Q: What does HSE06 hybrid DFT give for the (110) facet of ScHfRhCo (F-43m) (6.7-Å-thick slab) (remark: doubtful)?
A: The N(E) within ~0.2 eV of E_F is 0.469 states/eV per atom.

Q: What does DFT (PBEsol) give for a (100) film of IrNi4 (about 8 Å thick ({310} on the underlying cubic axes), with Fe for the outermost Ni)?
A: The magnetic moment is 0.90 μB per atom.

Task: estimate the optB88-vdW result for a (11-20) film of MgSc2Au4In (about 12 Å thick ({110} on the underlying cubic axes), with Sn for the outermost In).
Answer: N(E) within ~0.2 eV of E_F 0.545 states/eV per atom

Task: estimate the DFT (PBEsol) result for a bismuth-for-molybdenum substitution (Bi_Mo) in MoAl5 (R-3c) (on 1 of 8 sublattice sites).
Answer: N(E) within ~0.4 eV of E_F 0.362 states/eV per atom

Q: What does optB86b-vdW give for the (110) facet of ordered MgSe0.5Te0.5 (I-42d) (8.8-Å-thick slab)?
A: The electron affinity (EA) is 3.52 eV.

Q: What does r2SCAN meta-GGA give for a sulfur-for-phosphorus substitution (S_P) in Rh3P2 (C222) (on 1 of 12 sublattice sites)?
A: The ΔE_sub is 0.65 eV.

Task: estimate the r²SCAN+D3(BJ) result for the (010) facet of Ga3AlBAs5 (Cm) (5.8-Å-thick slab).
Answer: theoretical smallest direct gap 0.636 eV

Q: What does RS-DDH give for AgGaSe2O8 (C2/m)?
A: The theoretical widest gap in the density of states around E_F is 4.419 eV and the theoretical E_gap (HOMO-LUMO) is 4.419 eV.

Task: estimate the BEEF-vdW result for the (101) facet of Nb3B2 (P4/mbm) (4.3-Å-thick slab).
Answer: N(E) within ~0.2 eV of E_F 0.690 states/eV per atom

Task: estimate the HSE06 hybrid DFT result for a gallium-for-indium substitution (Ga_In) in Ag2InBSe4 (I-4) (on 1 of 4 sublattice sites).
Answer: ΔE_sub -0.10 eV

Q: What does SevenNet-l3i5 (machine-learned potential) give for Hf2ZrC2N (Cm)?
A: The Voigt–Reuss–Hill shear modulus is 140.6 GPa, the Young's modulus (Voigt–Reuss–Hill average) is 351.6 GPa, the Γ-point frequency of the computational cell's topmost phonon branch is 673.9 cm⁻¹, the excess enthalpy over a mechanical mixture of P-3m1 Zr3C2N and P-3m1 Hf3C2N is 1.529 meV per atom, the VRH Poisson's ratio is 0.251 and the longitudinal sound speed in the polycrystalline material is 6.271 km/s.

Q: What does r2SCAN meta-GGA give for a neutral native gallium interstitial (Ga_i) in In2GaAl3Sb6 (P3m1) (supercell of 36 atoms)?
A: The maximum host-atom displacement is 0.161 Å.

Task: estimate the DFT (PBEsol) result for a slab model of the (100) surface of ordered Hf0.8Ti0.2C (thickness ≈ 7 Å, indexed as {310} in the underlying cubic cell).
Answer: a-axis lattice constant 4.558 Å, b-axis length 7.195 Å, mean nearest-neighbor separation 2.149 Å and thickness between the outermost atoms 6.474 Å

Task: estimate the MS-B86bl result for Ta substituting for Ti (site 1 of 2) in Ti4AlSiC2 (P-6m2) (1 in 16).
Answer: N(E) within ~0.4 eV of E_F 0.376 states/eV per atom

Task: estimate the r²SCAN+rVV10 result for ZnN6 (C2).
Answer: enthalpy of formation 0.35 eV per atom
In the lab, ZnN6 (phase not stated) shows a formation enthalpy of 50.8 kcal/mol, or 0.315 eV/atom.

Task: estimate the HISS result for the (010) surface of Pd3NiZn2 (Cmmm) (19.0 Å film).
Answer: magnetic moment 0.17 μB per atom

Task: estimate the PBEsol+DMFT result for KRuOCl4 (C2/m).
Answer: maximum PM-phase persistent d-shell moment 1.080 μ_B and largest equal-time local magnetic moment of any d shell 1.909 μ_B

Q: What does vdW-DF-cx give for the (100) surface of RuRh2Pt (I-4m2) (9.5 Å film) (remark: doubtful)?
A: The N(E) within ~0.2 eV of E_F is 1.500 states/eV per atom.

Q: What does SG4 give for Be2SiCN4 (I-4)?
A: The electron effective mass m* is 0.38 m_0.

Task: estimate the r2SCAN meta-GGA result for BaSrCrO4 (P21/m).
Answer: enthalpy of formation -2.75 eV per atom

Task: estimate the r2SCAN meta-GGA result for Ag3Sn (P63/mmc) (remark: doubtful: the k-mesh, or the interpolation on it, may be too coarse).
Answer: a-axis lattice constant 6.025 Å, c-axis lattice parameter 4.804 Å and mean nearest-neighbor separation 2.955 Å
Experimentally, it has a = 2.98 Å (hcp).

Task: estimate the SevenNet-0+D3(BJ) (machine-learned potential) result for Ta3VN4 (P-6m2).
Answer: compression modulus 327 GPa

Task: estimate the HSE12s result for the (010) facet of SrCa3Zn (Cm) (6.2-Å-thick slab).
Answer: N(E) within ~0.2 eV of E_F 1.031 states/eV per atom

Task: estimate the rMS-RPBEl result for a neutral titanium vacancy (V_Ti) in Ti2Pt2Pd (P4/mbm) (relative to the pure elements, supercell of 30 atoms) (remark: doubtful: it includes the strain energy of another functional's geometry).
Answer: formation enthalpy 3.17 eV